Simulation summary

## (331)-oriented Heusler Co2SnZr surface
DFT-r2SCAN results
surface energy: 2.16 J/m²

## (121)-oriented Ca2PtSi2 surface (#71)
DFT-r2SCAN results
surface energy: 0.89 J/m²

## BaFe2H6 (P6/mmm)
DFT-r2SCAN results
density: 4.56 g/cm³

## (10-11)-oriented CaCu5-type Ni5Y surface
DFT-r2SCAN results
surface energy: 2.18 J/m²

## (120)-oriented CoMnSi2 surface (#4), spin-paired calculation
DFT-PBEsol results
surface energy: 2.57 J/m²

## Hf3AsN (Cmcm)
DFT-r2SCAN results
bulk modulus: 183 GPa

## CrO4W (#65)
DFT-r2SCAN results
calculated least direct gap: 0.15 eV
calculated band gap with spin-orbit coupling: 0.00 eV

## Be3O4Sr (#190)
diffusion Monte Carlo on cohesion (with LDA's fixed nodes) results
cohesive energy by diffusion Monte Carlo: 5.93 eV per atom

## Co3MnSi4 (#146)
DFT-r2SCAN results
volume: 10.8 Å³ per atom

## FePt2Ti (#139)
DFT-r2SCAN results
bulk modulus: 219 GPa

## Rb2WBr6 (Fm-3m)
DFT-r2SCAN results
formation energy: -1.27 eV per atom
measured: formation enthalpy = -1106 kJ/mol (single crystal, 298 K)

## LaO6RuSrZn (#7)
DFT-HSE06 results
calculated band gap: 2.61 eV

## CdRhSr (#62)
DFT-r2SCAN results
shear modulus: 25.2 GPa
Young's modulus: 67 GPa

## pseudobrookite Fe2O5Ti
r²SCAN+U results
largest atomic moment: 3.90 μB
magnetisation: 0.00 T
lead of parallel spins over the best other order: -116 meV per magnetic atom

## BNi3YZn (#191)
r²SCAN+DMFT at 600 K with a fixed double counting, paramagnetic results
paramagnet's gap by DMFT: 0.0 eV
mass enhancement by DMFT: 1.14
electronic heat capacity coefficient γ by DMFT, per formula unit: 7.2 mJ/(mol K²)
largest instantaneous local moment along one axis by DMFT: 1.00 μB
paramagnet's largest lasting local moment along one axis by DMFT: 0.04 μB

## Ti4GeN2 (Cmcm)
DFT-r2SCAN results
formation energy: -1.41 eV per atom

## AsFSr2 (#59)
DFT-r2SCAN results
density: 4.18 g/cm³
energy above competing phases: 33 meV/atom
cohesive energy: 4.23 eV/atom

## FeH4Y (#63)
r²SCAN+rVV10 results
formation energy: -0.47 eV per atom

## inverse perovskite InNTi3
DFT-r2SCAN results
shear modulus: 68 GPa
Young's modulus: 179 GPa

## half-Heusler PtSbSc
derived from the RPA on a second structure type (on r²SCAN's orbitals) results
absolute RPA energy difference from the ZrBeSi-type form: 355 meV per atom

## B6Ni21Sc2 (#225)
PBEsol+DMFT at 600 K with a fixed double counting, paramagnetic results
paramagnet's gap by DMFT: 0.0 eV
mass enhancement by DMFT: 1.49
electronic heat capacity coefficient γ by DMFT, per formula unit: 59.3 mJ/(mol K²)
largest instantaneous local moment along one axis by DMFT: 1.04 μB
paramagnet's largest lasting local moment along one axis by DMFT: 0.21 μB

## Cu2S3Si (#36)
r²SCAN+rVV10 results
volume: 17.2 Å³ per atom

## Co2SiZn (#123)
PBEsol+DMFT at 600 K with a fixed double counting, paramagnetic results
paramagnet's gap by DMFT: 0.0 eV
mass enhancement by DMFT: 1.49
electronic heat capacity coefficient γ by DMFT, per formula unit: 8.6 mJ/(mol K²)
largest instantaneous local moment along one axis by DMFT: 1.32 μB
paramagnet's largest lasting local moment along one axis by DMFT: 0.18 μB

## (010)-oriented Fe13Ge2 surface (#2)
DFT-PBEsol results
work function: 4.47 eV

## GaAlAsP (Cc)
DFT-r2SCAN results
volume: 21.6 Å³ per atom

## Ba2H3NO6 (#189)
DFT-HSE06 results
calculated least direct gap: 4.38 eV

## AgBiLi2 (#216)
r²SCAN+rVV10 results
bulk modulus: 47 GPa

## SrAl2As2O7 (R-3)
derived from diffusion Monte Carlo on cohesion (with LDA's fixed nodes) and from the RPA on formation and cohesion (on r²SCAN's orbitals) results
shortfall of the RPA's cohesive energy: 0.26 eV per atom

## CuLi3N2Sr (#109)
DFT-r2SCAN results
bulk modulus: 72 GPa

## MnO3Te (#62)
r²SCAN+U results
shear modulus: 45 GPa
Young's modulus: 114 GPa

## BeMgP4Si2 (#82), compare: mixture
LDA against the same mixture relaxed again results
energy in LDA above the mixture of its competing phases: 52 meV per atom

## Co2Mn (#164)
DFT-r2SCAN results
bulk modulus: 161 GPa